Computed values

| formula | space group | case | theory | modulus of elasticity in shear [GPa] | E-modulus [GPa] | experimental value |
|---|---|---|---|---|---|---|
| CoTcTi2 | Fm-3m | - | r2SCAN | 99 | 253 | - |
| Ba3Ta5O15 | P4/mbm | - | r2SCAN | 109 | 273 | - |
| CsLiSO3·2H2O | Cm | - | r2SCAN | 10 | 27 | - |
| AlTaO4 | C2/m | - | r2SCAN | 88 | 229 | - |
| FeMnP2 | Pmc21 | - | r2SCAN | 128 | 298 | - |
| Co4Fe3Ge2 | P-3m1 | - | r2SCAN | 93 | 239 | - |
| Mg5V2O10 | P21/m | no spin | r2SCAN+U+rVV10 | 39.8 | 106 | - |
| AgZn3 | P-6m2 | - | r2SCAN | 39 | 102 | - |
| sapphire (Al2O3) | - | - | r2SCAN | 164.9 | 407 | shear modulus = 163 GPa (corundum, polycrystal, 298 K), Young's modulus = 400 GPa (rhombohedral, ceramic, 293 K) |
| Ga2GeSe | I-42d | - | r2SCAN | 36 | 89 | - |
| Sc2GeO2 | I4/mmm | - | r2SCAN | 25.2 | 69 | - |
| Bi3Sb2Te2 | C2/m | - | r2SCAN+rVV10 | 13 | 34 | - |
| KRb2AsF6 | Fm-3m | - | r2SCAN | 13 | 36 | - |
| β-GaAgO2 | - | - | r2SCAN | 16 | 45 | - |
| Sr4BiAsO | I4mm | - | r2SCAN+rVV10 | 30 | 74 | - |
| AcOF | F-43m | - | r2SCAN+rVV10 | 51 | 134 | - |
| HfMoP | P-62m | - | r2SCAN+rVV10 | 132 | 330 | - |
| FeO | C2/c | - | r2SCAN+U | 62 | 165 | FeO (cubic, Fm-3m): shear modulus = 46.8 GPa (single crystal, isotropic average, zero-pressure intercept of linear fit below 4.7 GPa, GHz ultrasonic interferometry) |
| PtC8S4F12 | P21/c | - | r2SCAN+D4 | 5 | 12 | - |
| Cu3CaGe4O12 | Im-3 | - | r2SCAN+U+rVV10 | 143 | 358 | - |
| VLiN2 | Pna21 | - | r2SCAN | 51 | 128 | - |
| NiVGe | Pnma | - | r2SCAN | 86 | 218 | - |
| RuLi2O3 | C2/m | - | r2SCAN | 81 | 202 | - |
| SiO2 | C2/m | - | r2SCAN | 19 | 50 | SiO2 (amorphous, fused quartz): shear modulus = 31 GPa (293 K), Young's modulus = 73 GPa |
| GaHf2 | I4/mcm | - | r2SCAN | 71 | 179 | - |
| Ba2Ta2O7 | Cmcm | - | r2SCAN | 67 | 167 | - |
| KLi2O3H3 | P21/m | - | r2SCAN+rVV10 | 21 | 54 | - |
| HfMgO3 | R3c | - | r2SCAN | 98 | 247 | - |
| Ta2Sr2O7 | P21/c | - | r2SCAN | 76 | 189 | - |
| joegoldsteinite (Cr2MnS4) | - | - | r2SCAN | 37 | 97 | - |
| MnP-type FeAs | Pnma | - | r2SCAN | 87 | 200 | - |
| AlCo4Fe | C2/m | - | r2SCAN | 102 | 258 | - |